Task: estimate the r²SCAN molecular dynamics result for one impact of a neutral 25 eV Kr atom on bare monoclinic HfO2(-111) (incident along the normal, aimed at a point 0.1 Å from the highest Hf atom, on a line that passes 1.69 Å from O at the top and 0.10 Å from Hf 0.9 Å below the top, slab at 0 K, depths below the host's highest atom, negative above it) (remark: the total energy wasn't well conserved; one trajectory, not a mean).
Answer: gain in potential energy (at 1.3 fs) -0.03 eV, gain in potential energy (at 9.8 fs) -0.05 eV, gain in potential energy (at 18.4 fs) 0.04 eV, gain in potential energy (at 27 fs) 0.93 eV, gain in potential energy (at 35.7 fs) 6.83 eV and gain in potential energy (at 43.3 fs) 18.14 eV

Q: What does r²SCAN molecular dynamics give for one impact of a neutral 25 eV Ne atom on Cl-passivated 2×1 Si(100) surface with each dimer atom capped by a single Cl (incident along the normal, on a line that passes 1.91 Å from Si 1.2 Å below the top and 0.14 Å from Si 2.5 Å below the top, slab at 0 K, depths below the host's highest atom, negative above it) (remark: one trajectory, not a mean)?
A: The gain in potential energy (at 26.2 fs) is 1.50 eV, the gain in potential energy (at 30.7 fs) is 5.40 eV, the gain in potential energy (at 37.3 fs) is 16.19 eV, the gain in potential energy (at 61.6 fs) is 8.04 eV, the gain in potential energy (at 120.2 fs) is 18.45 eV and the gain in potential energy (at 225.2 fs) is 14.39 eV.